With r2SCAN, we obtain for a Ga atom (neighbours O at 1.85, 1.90, 1.97 and 2.02 Å; H at 1.72 Å; nearest metal Ga at 2.88 Å; 1.72 Å from the defect) at interstitial H (charge -1; as H on metal; nearest metals Ga at 1.7 Å, In at 2.0 Å, In at 2.7 Å, Ga at 3.1 Å and Ga at 3.1 Å) in amorphous InGaZnO4 quenched at 270 K/ps (remark: not checked against measurements; a learned potential made the glass; usually not the lowest form at this charge; without the cell's charged background, about 0.2 eV higher per unit of positive charge; with the core hole its sign may differ) a Ga 1s BE shift (initial state only) vs. mean Ga BE of the defect-free film of 0.41 eV and an initial-state ΔBE(Ga 1s) vs. the same atom without the defect of -0.22 eV.